Computed values

PBEsol at r2SCAN's lattice gives a P–N defect pair (P_In–N_P) in InP (indium phosphide) (0 charge state, C_3v configuration) (remark: further local modes may be missing) an average N–In bond length (3 bonds of the defect N, 64-site supercell, single k-point) of 2.124 Å and an average distance between the defect P atom and 3 neighboring P atoms (64-site supercell, single k-point) of 2.292 Å.